DFT results

With r²SCAN, we obtain for a neutral interstitial carbon atom in tetragonal CrRh₆Sn [P4/mmm, No. 123] (32-atom supercell, referenced to the pure elements) a formation energy E_f of 0.1 eV.
Calculations on a (010) slab of monoclinic Sr₆GeN₂ [C2/m, No. 12] (7.9 Å thick film) with r²SCAN (remark: doubtful: the k-points may have missed a band edge, or a crossing of bands) yield an IP of 2.5 eV.
With r2SCAN+rVV10, we obtain for a (010) slab of monoclinic MgLu₂TiO₆ [P2₁/c, No. 14] (5.5 Å thick film) a specific surface energy of 1.7 J/m².
Calculations on a phosphorus dopant on a sulfur site (site 3 of 6) in monoclinic Hg₂Zn₂S₃Te [Pm, No. 6] (1 in every 12 substituted) with BEEF-vdW yield a calculated energy gap between occupied and unoccupied states of 0.000 eV.
With r2SCAN+rVV10, we obtain for a rhenium dopant on an iron site in B2 iron monosilicide (1 in every 16 substituted) a density of electronic states g(E) within roughly 0.4 eV on either side of the Fermi level of 0.158 states/eV per atom.
With SevenNet-0+D3(BJ) (machine-learned potential), we obtain for ZnBi2F12 [P-1] a wavenumber of the lowest-lying optical phonon at the Brillouin zone centre (negative if imaginary) of 56.84 cm^-1.
Calculations on a (110) slab of cubic Pd₂AuZn [Fm3̄m, No. 225] (11.0 Å thick film) with r²SCAN yield a density of electronic states g(E) within roughly 0.2 eV on either side of the Fermi level of 0.245 states/eV per atom.
With GGA-PBEsol, we obtain for Pd3Ni3Ge2Si [P-62m] a bulk elastic modulus of 196 GPa.
Calculations on Sn substituting for Ge in LiNbO3-type ZnGeO3 [R3c] (1 in 8) with r2SCAN+D3(BJ)-ATM yield an energy of substitution of 0.0 eV.
Calculations on a (100) slab of tetragonal HfVGe [P4/nmm, No. 129] (7.3 Å thick film) with GGA-PBEsol yield a density of electronic states g(E) within roughly 0.2 eV on either side of the Fermi level of 0.961 states/eV per atom.
Calculations on a strontium dopant on a lanthanum site (3-fold site) in orthorhombic La₅Pt₂Sn [Fmmm, No. 69] (1 in every 20 substituted) with r2SCAN+rVV10 yield an energy of substitution of 0.4 eV.
Calculations on tetragonal CaLa₄Ag₅ [P4/mmm, No. 123] with HSE yield a density of electronic states g(E) within roughly 0.2 eV on either side of the Fermi level of 0.664 states/eV per atom.